DFT-r2SCAN run on amorphous InGaZnO₄, Zn atom (bonded to 4 O; 2.27 Å from the defect) at an O vacancy (charge +2; the missing O was bonded to 1 In, 1 Ga and 1 Zn; nearest metals Zn at 2.3 Å, In at 2.6 Å, Ga at 2.7 Å, Zn at 3.2 Å and In at 3.4 Å) (remark: such values missed their lab check; a learned potential made the glass) finished: quadrupole coupling C_Q of ⁶⁷Zn = 32.7 MHz, field-gradient asymmetry η = 0.21